{"compound": "SrCa5O6", "space_group": "C2/m", "method": "r2SCAN+D3(BJ)-ATM", "remark": "doubtful: it includes the strain energy of another functional's geometry", "formation energy per atom [eV per atom]": -3.22}
{"compound": "B₄La₂Rh₅", "space_group": "Fmmm", "method": "DFT-PBEsol", "formation energy per atom [eV per atom]": -0.72}
{"compound": "SSeTa", "space_group": "Cm", "method": "MS-PBEl", "remark": "doubtful: it includes the strain energy of another functional's geometry", "formation energy per atom [eV per atom]": -0.81}
{"compound": "IrScYZn", "space_group": "F4̄3m", "method": "DFT-r2SCAN", "formation energy per atom [eV per atom]": -0.70}
{"compound": "AgAu₄Pt", "space_group": "Cmc2₁", "method": "DFT (LDA)", "remark": "doubtful: it includes the strain energy of another functional's geometry", "formation energy per atom [eV per atom]": 0.02}
{"compound": "CHfN₂Nb₂", "space_group": "I4mm", "method": "r2SCAN+SOC", "remark": "doubtful: it includes the strain energy of another functional's geometry", "formation energy per atom [eV per atom]": -1.27}
{"compound": "Cr₂InO₁₂Sc₃", "space_group": "Amm2", "method": "LAK", "remark": "doubtful: it includes the strain energy of another functional's geometry", "formation energy per atom [eV per atom]": -2.61}
{"compound": "AuGa₃Rh", "space_group": "C2/m", "method": "DFT-r2SCAN", "formation energy per atom [eV per atom]": -0.34}
{"compound": "Co₃Fe₂Ni₂Pt", "space_group": "Cmmm", "method": "DFT-r2SCAN", "formation energy per atom [eV per atom]": -0.13}
{"compound": "Al₃AsPSb", "space_group": "C222", "method": "DFT (LDA)", "remark": "doubtful: it includes the strain energy of another functional's geometry", "formation energy per atom [eV per atom]": -0.40}
{"compound": "CaGa₆Ni₄", "space_group": "P6̄m2", "method": "r2SCAN+rVV10", "remark": "doubtful: it includes the strain energy of another functional's geometry", "formation energy per atom [eV per atom]": -0.42}
{"compound": "GaPdSr", "space_group": "P6̄2m", "method": "PET-OMAD-S (machine-learned potential)", "formation energy per atom [eV per atom]": -0.60}
{"compound": "Au₇Ga₂Zn₂", "space_group": "Imm2", "method": "DFT-PBEsol", "formation energy per atom [eV per atom]": -0.14}
{"compound": "Ba3Nb2CrO9", "space_group": "P-3m1", "method": "r2SCAN+rVV10", "formation energy per atom [eV per atom]": -3.15}
{"compound": "AlAuHf", "space_group": "P6̄m2", "method": "MS1", "formation energy per atom [eV per atom]": -0.68}
{"compound": "HfO₄V", "space_group": "Pmmm", "method": "DFT-r2SCAN", "formation energy per atom [eV per atom]": -3.09}
{"compound": "Ag₄Cu₃", "space_group": "I4mm", "method": "DFT-HSE06", "remark": "doubtful: it includes the strain energy of another functional's geometry", "formation energy per atom [eV per atom]": 0.06}
{"compound": "MoN₈U₂W", "space_group": "I4/mmm", "method": "DFT-PBEsol", "formation energy per atom [eV per atom]": -0.50}
{"compound": "MgRuCoGe", "space_group": "F-43m", "method": "DFT-PBEsol", "formation energy per atom [eV per atom]": -0.17}
{"compound": "AsHf₄Ni₂P", "space_group": "P1̄", "method": "OFR2", "remark": "doubtful: it includes the strain energy of another functional's geometry", "formation energy per atom [eV per atom]": -0.92}
{"compound": "Pd8TeSe", "space_group": "C2", "method": "optPBE-vdW", "remark": "doubtful: it includes the strain energy of another functional's geometry", "formation energy per atom [eV per atom]": -0.10}
{"compound": "Ca₂Se₄Sn", "space_group": "Pbam", "method": "r2SCAN+SOC", "remark": "doubtful: it includes the strain energy of another functional's geometry", "formation energy per atom [eV per atom]": -1.46}
{"compound": "Ba₄Ge₈In₂PbPt₄Sn", "space_group": "I4mm", "method": "BEEF-vdW", "remark": "doubtful: it includes the strain energy of another functional's geometry", "formation energy per atom [eV per atom]": -0.55}
{"compound": "AlBiGeSr₂", "space_group": "P2₁/m", "method": "LAK", "remark": "doubtful: it includes the strain energy of another functional's geometry", "formation energy per atom [eV per atom]": -0.54}